DFT results

DFT (r2SCAN) gives Ba3Au3O (C2/m) an average Bader charge of Ba of 1.38 e, an average Bader charge of Au of -0.91 e and an average Bader charge of O of -1.41 e.